{"formula": "initially bare amorphous HfO2, then modified (O replaced by 2 Cl: 2.5 per nm²)", "case": "recoil ejection of HfCl4 from the surface, kick along the outward normal to the group HfCl4 as a whole with ligands that it shared with its neighbours, which has 2 Hf-O and 4 Cl-Hf bonds to the surface and whose Hf lies 2.38 Å below the highest atom, 1.19 nm² cell at 0 K, one trajectory after a recoil of 12.88 eV", "xc": "r²SCAN molecular dynamics", "remark": "may be off, as the trajectory didn't conserve energy well; a learned potential made the glass", "HfCl₄ center-of-mass kinetic energy along the surface normal at 20.04 fs [eV]": 10.32, "HfCl₄ center-of-mass kinetic energy along the surface normal at 41.04 fs [eV]": 6.86, "HfCl₄ center-of-mass kinetic energy along the surface normal at 71.04 fs [eV]": 3.84, "HfCl₄ center-of-mass kinetic energy along the surface normal at 107.04 fs [eV]": 2.35, "HfCl₄ center-of-mass kinetic energy along the surface normal at 155.04 fs [eV]": 1.36, "HfCl₄ center-of-mass kinetic energy along the surface normal at 215.04 fs [eV]": 0.91}
{"formula": "scission of surface-bound CF₂C(O)O into surface-bound CF₂ and CO₂ on Rh(100)", "xc": "optB88-vdW//rev-vdW-DF2", "remark": "the same calculation in rev-vdW-DF2 missed its lab check", "activation energy (Ea) relative to the adsorbed reactant state [eV]": 0.92}
{"formula": "(0001)-oriented α-Al₂O₃ with a hydroxylated surface, 15.3 bridge-bonded OH per nm²", "case": "reaction O-H* + Mn(EtCp)2 → O-Mn(EtCp)* + EtCpH (first ligand exchange), 1.37 nm² cell", "xc": "r²SCAN+rVV10", "remark": "crowded by its periodic images; the gas's spin state is unsure", "ZPE correction to the transition state energy, referenced to the separated reactants [eV]": -0.16}
{"formula": "a-In–Ga–Zn–O with cation ratio In:Ga:Zn = 1:3:6", "case": "O atom (bonded to 1 Ga and 2 Zn; 3.04 Å from the defect) at interstitial H (charge -1; as a hydroxyl; nearest metals Ga at 2.5 Å, Zn at 2.5 Å, In at 3.0 Å, In at 3.0 Å and Ga at 3.0 Å)", "xc": "LAK on r²SCAN geometries", "remark": "such values missed their lab check; a learned potential made the glass; it may ionize in a larger cell; metals trap two of the electrons, and in HSE06 such forms are almost never as stable as charge +1", "C_Q (e²qQ/h) of ¹⁷O [MHz]": 3.58}
{"formula": "a-In–Ga–Zn–O with cation ratio In:Ga:Zn = 4:1:1", "case": "O atom (bonded to 1 In, 1 Ga and 2 Zn; 3.16 Å from the defect) at interstitial H (charge +1; as a hydroxyl; nearest metals Ga at 2.7 Å, Ga at 2.7 Å, In at 2.8 Å, In at 2.8 Å and In at 3.0 Å)", "xc": "r2SCAN meta-GGA", "remark": "not checked against measurements; a learned potential made the glass; without the cell's charged background, about 0.2 eV higher per unit of positive charge; with the core hole its sign may differ", "initial-state O 1s core-level shift (CLS) from the mean O binding energy in the defect-free film [eV]": -0.15, "initial-state ΔBE(O 1s) vs. the same atom without the defect [eV]": -0.07}
{"formula": "Sc_Ta defect at a depth of 0.6 Å in N-terminated ε-TaN(101̄1)", "xc": "RPBE on rescaled rev-vdW-DF2 geometries", "remark": "the same calculation in rev-vdW-DF2 missed its lab check on pure metals", "reaction energy ΔE for host + Sc(s) → Sc-substituted host + Ta(s) [eV]": -1.80, "E_seg (vs. equivalent site 3.7 Å deep, negative when this site is preferred) [eV]": -0.62}
{"formula": "pristine β-Ga₂O₃(010)", "case": "surface Ga atom (bonded to 3 O, and to Cl of the adsorbate; 0.2 Å below the adsorbate-free surface's top heavy atom) beside reacted HCl (split into Cl (on Ga) and H (on O)), coverage 0.73 per nm²", "xc": "HSE06 ΔSCF on r²SCAN+rVV10 geometries", "remark": "its lab check passed, but had no case like this; the surface is metastable, as it has a lower form; other products may be lower", "gallium 2p3/2 core-electron binding energy shift (ΔCEBE) from the same level in the substrate [eV]": -0.05}
{"formula": "protonolysis reaction MoCl₃F(g) + HF(g) → MoCl₂F₂(g) + HCl(g)", "xc": "PW6B95-D3(BJ)//ωB97X-D3(BJ)", "remark": "the same calculation in ωB97M-V missed its lab check on transition metals' reaction enthalpies", "enthalpy change from reactants to products at 298 K [kJ/mol]": 15.7}
{"formula": "InGaAs₂", "case": "primary As recoil, CuAu-ordered zinc blende structure, bonded to 2 Ga and 2 In, 144-atom cell at 0 K, kicked about 3° off [1-1-1], 66° from pointing at a bonded neighbour, on a line that passes 2.3 Å from the As atom 3.7 Å ahead", "xc": "r²SCAN molecular dynamics", "peak kinetic energy of any non-PKA atom (6.91 eV recoil) [eV]": 0.4, "peak kinetic energy of any non-PKA atom (8.29 eV recoil) [eV]": 0.6, "peak kinetic energy of any non-PKA atom (9.95 eV recoil) [eV]": 0.8, "peak kinetic energy of any non-PKA atom (10.9 eV recoil) [eV]": 0.4, "peak kinetic energy of any non-PKA atom (11.9 eV recoil) [eV]": 0.5}
{"formula": "Q³ α-cristobalite SiO₂(101) surface (4.9 SiOH nm⁻²)", "case": "band of the Si-O stretch of O bonded to In and Si (one mode per cell) at the reacting site after the step O-SiMe3* + InMe3 → O-InMe2* + SiMe4 (earlier: SiMe3(NMe2) binds at O-H and loses NMe2 as HNMe2), 1.6 nm² cell", "xc": "rev-vdW-DF2", "remark": "such values missed their lab check in r2SCAN+rVV10; the product may have lower forms", "harmonic vibrational frequency [1/cm]": 974}
{"formula": "amorphous In-Ga-Zn oxide (In:Ga:Zn = 2:3:1)", "case": "In atom (bonded to 5 O; 3.46 Å from the defect) at an O vacancy holding one H (charge +1; as H on metal; the missing O was bonded to 1 In, 2 Ga and 1 Zn; nearest metals Ga at 1.8 Å, Zn at 2.2 Å, In at 2.4 Å, Ga at 3.1 Å and Zn at 3.5 Å)", "xc": "r2SCAN meta-GGA", "remark": "not checked against measurements; a learned potential made the glass; includes a lasting rearrangement of the glass; without the cell's charged background, about 0.2 eV higher per unit of positive charge; with the core hole its sign may differ", "initial-state In 1s core-level shift (CLS) from the mean In binding energy in the defect-free film [eV]": 0.18, "initial-state ΔBE(In 1s) vs. the same atom without the defect [eV]": 0.04}
{"formula": "BaTiO₃ (perovskite, 8 f.u.) with Al-for-Ti substitution (×1) and interstitial H (×1)", "case": "lowest arrangement found, stress-free, space group P1", "xc": "r²SCAN+rVV10", "remark": "not checked against measurements", "Ti effective coordination number": 5.2, "max. Ti displacement from ideal site [Å]": 0.28, "mean distance between aluminum and its coordinating neighbours [Å]": 1.971, "length of the shortest bond to any aluminum atom [Å]": 1.929, "Al effective coordination number": 5.9, "max. Al displacement from ideal site [Å]": 0.07}